Computed values

compound; case; functional; remark; highest Hirshfeld spin population on one Cl atom; Hirshfeld spin population on the tert-butoxo ligand
gaseous NbCl4(OtBu)⁺; doublet, cation of: (tert-butoxo)tetrachloroniobium; ωB97X-D3(BJ); the ion is at best metastable; 0.50; 0.00